Simulation summary

[r2SCAN+rVV10] C12H28Cd3N30O2 [C2]: number of 2p electrons per nitrogen atom in filled states = 3.9, centroid of the occupied N 2p PDOS (E_VBM = 0) = -5.21 eV, number of 1s electrons per hydrogen atom in filled states = 0.5, centroid of the occupied H 1s PDOS (E_VBM = 0) = -8.15 eV
[r2SCAN] potassium hexafluoroiridate(IV) (K2IrF6) [P-3m1]: number of 3p electrons per potassium atom in filled states = 6.0, centroid of the occupied K 3p PDOS (E_VBM = 0) = -12.03 eV, number of 5d electrons per iridium atom in filled states = 6.4, centroid of the occupied Ir 5d PDOS (E_VBM = 0) = -3.34 eV, number of 2p electrons per fluorine atom in filled states = 5.6, centroid of the occupied F 2p PDOS (E_VBM = 0) = -4.43 eV
[r2SCAN] Nb3InB2 [P63/mmc]: number of 2p electrons per boron atom in filled states = 2.4, mean energy of the filled boron 2p states measured from the Fermi level = -2.78 eV
[r2SCAN] holmium rhenium oxide Ho3ReO7 [C2221]: number of 5d electrons per holmium atom in filled states = 1.2, centroid of the occupied Ho 5d PDOS (E_VBM = 0) = -4.54 eV, number of 5d electrons per rhenium atom in filled states = 4.3, centroid of the occupied Re 5d PDOS (E_VBM = 0) = -4.76 eV, number of 2p electrons per oxygen atom in filled states = 4.9, centroid of the occupied O 2p PDOS (E_VBM = 0) = -4.19 eV
[r2SCAN+U] V2O3F3 [P1]: number of 3d electrons per vanadium atom in filled states = 2.8, centroid of the occupied V 3d PDOS (E_VBM = 0) = -4.12 eV, number of 2p electrons per oxygen atom in filled states = 4.6, centroid of the occupied O 2p PDOS (E_VBM = 0) = -3.50 eV, number of 2p electrons per fluorine atom in filled states = 5.6, centroid of the occupied F 2p PDOS (E_VBM = 0) = -4.51 eV
[r2SCAN] La2NiCu [Amm2]: number of 5d electrons per lanthanum atom in filled states = 2.4, mean energy of the filled lanthanum 5d states measured from the Fermi level = -1.79 eV, number of 4f electrons per lanthanum atom in filled states = 0.2, mean energy of the filled lanthanum 4f states measured from the Fermi level = -1.55 eV, number of 3d electrons per nickel atom in filled states = 8.9, mean energy of the filled nickel 3d states measured from the Fermi level = -1.69 eV
[r2SCAN+U] niobium tungsten oxide NbWO5 [C2/c]: number of 4d electrons per niobium atom in filled states = 2.5, centroid of the occupied Nb 4d PDOS (E_VBM = 0) = -4.97 eV, number of 5d electrons per tungsten atom in filled states = 3.2, centroid of the occupied W 5d PDOS (E_VBM = 0) = -4.46 eV, number of 2p electrons per oxygen atom in filled states = 4.9, centroid of the occupied O 2p PDOS (E_VBM = 0) = -3.76 eV
[r2SCAN] intermetallic La3FeGa5 [P-62m]: number of 4s electrons per gallium atom in filled states = 1.1, mean energy of the filled gallium 4s states measured from the Fermi level = -6.06 eV, number of 4p electrons per gallium atom in filled states = 2.1, mean energy of the filled gallium 4p states measured from the Fermi level = -2.23 eV
[r2SCAN+rVV10] TlAg2SbCl6 [R-3]: number of 6s electrons per thallium atom in filled states = 2.0, centroid of the occupied Tl 6s PDOS (E_VBM = 0) = -3.57 eV, number of 6p electrons per thallium atom in filled states = 0.8, number of 4d electrons per silver atom in filled states = 9.9, centroid of the occupied Ag 4d PDOS (E_VBM = 0) = -2.06 eV, number of 5s electrons per antimony atom in filled states = 2.0
[r2SCAN] intermetallic Zr5Ga2Bi2 [Cmce]: number of 6s electrons per bismuth atom in filled states = 1.6, mean energy of the filled bismuth 6s states measured from the Fermi level = -11.45 eV, number of 6p electrons per bismuth atom in filled states = 3.6, mean energy of the filled bismuth 6p states measured from the Fermi level = -3.07 eV
[r2SCAN] intermetallic Sr2Ag2Sn [C2/c]: number of 4d electrons per silver atom in filled states = 9.9, mean energy of the filled silver 4d states measured from the Fermi level = -5.20 eV, number of 5s electrons per tin atom in filled states = 1.7, mean energy of the filled tin 5s states measured from the Fermi level = -7.35 eV, number of 5p electrons per tin atom in filled states = 4.0, mean energy of the filled tin 5p states measured from the Fermi level = -1.98 eV
[r2SCAN+U] Ba2Ce(CO3)3F [P21/m]: number of 5p electrons per barium atom in filled states = 6.0, centroid of the occupied Ba 5p PDOS (E_VBM = 0) = -12.40 eV, number of 5d electrons per cerium atom in filled states = 1.1, centroid of the occupied Ce 5d PDOS (E_VBM = 0) = -5.57 eV, number of 4f electrons per cerium atom in filled states = 1.2, centroid of the occupied Ce 4f PDOS (E_VBM = 0) = -0.17 eV
[r2SCAN] Ca2LaSbO6 [Pc]: number of 5p electrons per antimony atom in filled states = 1.0, centroid of the occupied Sb 5p PDOS (E_VBM = 0) = -3.84 eV, number of 2p electrons per oxygen atom in filled states = 5.1, centroid of the occupied O 2p PDOS (E_VBM = 0) = -1.55 eV
[r2SCAN] calcium gold silicide Ca3Au2Si4 [C2/m]: number of 5d electrons per gold atom in filled states = 9.6, mean energy of the filled gold 5d states measured from the Fermi level = -5.55 eV, number of 3p electrons per silicon atom in filled states = 3.5, mean energy of the filled silicon 3p states measured from the Fermi level = -3.10 eV
[r2SCAN] NbMnPd6 [P4/mmm]: number of 4d electrons per niobium atom in filled states = 3.9, mean energy of the filled niobium 4d states measured from the Fermi level = -3.24 eV, number of 3d electrons per manganese atom in filled states = 5.4, mean energy of the filled manganese 3d states measured from the Fermi level = -3.02 eV, number of 4d electrons per palladium atom in filled states = 9.3, mean energy of the filled palladium 4d states measured from the Fermi level = -3.00 eV
[r2SCAN] SrRu2Ge2B [P4/mmm]: number of 2p electrons per boron atom in filled states = 2.2, mean energy of the filled boron 2p states measured from the Fermi level = -4.54 eV
[r2SCAN+U] tin tungsten oxide Sn5W8O22 [P63/m]: number of 2p electrons per oxygen atom in filled states = 4.9, centroid of the occupied O 2p PDOS (E_VBM = 0) = -4.16 eV
[r2SCAN] intermetallic Mg2AgAuGa [P21/m]: number of 4d electrons per silver atom in filled states = 9.8, mean energy of the filled silver 4d states measured from the Fermi level = -5.42 eV, number of 5d electrons per gold atom in filled states = 9.7, mean energy of the filled gold 5d states measured from the Fermi level = -5.31 eV, number of 4s electrons per gallium atom in filled states = 1.4, mean energy of the filled gallium 4s states measured from the Fermi level = -6.44 eV
[r2SCAN+rVV10] C10H4BrFO3 [P212121]: number of 4p electrons per bromine atom in filled states = 5.0, centroid of the occupied Br 4p PDOS (E_VBM = 0) = -2.14 eV, number of 2p electrons per fluorine atom in filled states = 5.2, centroid of the occupied F 2p PDOS (E_VBM = 0) = -6.08 eV
[r2SCAN+rVV10] lithium thallium iridium chloride LiTl2IrCl6 [P-3m1]: number of 6s electrons per thallium atom in filled states = 2.0, centroid of the occupied Tl 6s PDOS (E_VBM = 0) = -3.89 eV, number of 6p electrons per thallium atom in filled states = 0.7, number of 5d electrons per iridium atom in filled states = 7.4, centroid of the occupied Ir 5d PDOS (E_VBM = 0) = -2.32 eV, number of 3p electrons per chlorine atom in filled states = 5.4
[r2SCAN+U] Yb2CoOsO6 [P-1]: number of 5d electrons per ytterbium atom in filled states = 1.0, mean energy of the filled ytterbium 5d states measured from the Fermi level = -5.49 eV, number of 4f electrons per ytterbium atom in filled states = 13.5, mean energy of the filled ytterbium 4f states measured from the Fermi level = -1.16 eV, number of 3d electrons per cobalt atom in filled states = 7.2, mean energy of the filled cobalt 3d states measured from the Fermi level = -4.18 eV
[r2SCAN] intermetallic Pd2PtAg6 [C2/m]: number of 4d electrons per palladium atom in filled states = 9.5, mean energy of the filled palladium 4d states measured from the Fermi level = -2.05 eV, number of 5d electrons per platinum atom in filled states = 9.4, mean energy of the filled platinum 5d states measured from the Fermi level = -2.19 eV, number of 4d electrons per silver atom in filled states = 9.9, mean energy of the filled silver 4d states measured from the Fermi level = -4.49 eV
[r2SCAN] copper phosphide Cu13P2 [P-1]: number of 3d electrons per copper atom in filled states = 9.7, mean energy of the filled copper 3d states measured from the Fermi level = -3.32 eV, number of 3p electrons per phosphorus atom in filled states = 4.2, mean energy of the filled phosphorus 3p states measured from the Fermi level = -5.29 eV
[r2SCAN+rVV10] ordered Rb0.5K0.5Te [P-62m]: number of 4p electrons per rubidium atom in filled states = 6.0, centroid of the occupied Rb 4p PDOS (E_VBM = 0) = -11.08 eV, number of 3p electrons per potassium atom in filled states = 6.0, centroid of the occupied K 3p PDOS (E_VBM = 0) = -14.00 eV, number of 5s electrons per tellurium atom in filled states = 1.8, centroid of the occupied Te 5s PDOS (E_VBM = 0) = -10.18 eV
[r2SCAN+rVV10] C4H12N6 [P21/c]: number of 2p electrons per carbon atom in filled states = 2.7, centroid of the occupied C 2p PDOS (E_VBM = 0) = -6.38 eV, number of 1s electrons per hydrogen atom in filled states = 0.6, centroid of the occupied H 1s PDOS (E_VBM = 0) = -6.05 eV, number of 2p electrons per nitrogen atom in filled states = 3.4, centroid of the occupied N 2p PDOS (E_VBM = 0) = -4.52 eV
[r2SCAN] Sc8CSe4S3 [R-3m]: number of 3d electrons per scandium atom in filled states = 1.9, mean energy of the filled scandium 3d states measured from the Fermi level = -3.43 eV, number of 2p electrons per carbon atom in filled states = 3.5, mean energy of the filled carbon 2p states measured from the Fermi level = -3.01 eV, number of 4p electrons per selenium atom in filled states = 4.8, mean energy of the filled selenium 4p states measured from the Fermi level = -4.67 eV
[r2SCAN] KAu(NO3)4 [P21/c]: number of 3p electrons per potassium atom in filled states = 6.0, centroid of the occupied K 3p PDOS (E_VBM = 0) = -10.85 eV, number of 5d electrons per gold atom in filled states = 8.9, centroid of the occupied Au 5d PDOS (E_VBM = 0) = -3.26 eV, number of 2p electrons per nitrogen atom in filled states = 1.8, centroid of the occupied N 2p PDOS (E_VBM = 0) = -7.64 eV
[r2SCAN] ordered LaPd2As0.5P1.5 [P-4m2]: number of 4s electrons per arsenic atom in filled states = 1.6, mean energy of the filled arsenic 4s states measured from the Fermi level = -11.49 eV, number of 4p electrons per arsenic atom in filled states = 3.4, mean energy of the filled arsenic 4p states measured from the Fermi level = -4.17 eV, number of 3p electrons per phosphorus atom in filled states = 3.6, mean energy of the filled phosphorus 3p states measured from the Fermi level = -3.93 eV
[r2SCAN] lanthanum nickel gold carbide La2NiAuC [P4/mmm]: number of 5d electrons per gold atom in filled states = 9.6, mean energy of the filled gold 5d states measured from the Fermi level = -5.00 eV, number of 2p electrons per carbon atom in filled states = 3.3, mean energy of the filled carbon 2p states measured from the Fermi level = -3.14 eV
[r2SCAN] intermetallic La3ScSn2 [Immm]: number of 5d electrons per lanthanum atom in filled states = 2.2, mean energy of the filled lanthanum 5d states measured from the Fermi level = -1.44 eV, number of 4f electrons per lanthanum atom in filled states = 0.1, mean energy of the filled lanthanum 4f states measured from the Fermi level = -1.05 eV, number of 3d electrons per scandium atom in filled states = 1.6, mean energy of the filled scandium 3d states measured from the Fermi level = -1.09 eV
[r2SCAN] hafnium tin sulfide Hf3Sn2S8 [C2/m]: number of 5d electrons per hafnium atom in filled states = 2.6, number of 5s electrons per tin atom in filled states = 1.9, centroid of the occupied Sn 5s PDOS (E_VBM = 0) = -5.44 eV, number of 5p electrons per tin atom in filled states = 1.5, number of 3p electrons per sulfur atom in filled states = 4.7, centroid of the occupied S 3p PDOS (E_VBM = 0) = -3.00 eV
[r2SCAN+rVV10] C5H6N4O3 [P21/c]: number of 2p electrons per carbon atom in filled states = 2.2, centroid of the occupied C 2p PDOS (E_VBM = 0) = -6.54 eV, number of 1s electrons per hydrogen atom in filled states = 0.6, centroid of the occupied H 1s PDOS (E_VBM = 0) = -6.98 eV, number of 2p electrons per oxygen atom in filled states = 4.5, centroid of the occupied O 2p PDOS (E_VBM = 0) = -4.12 eV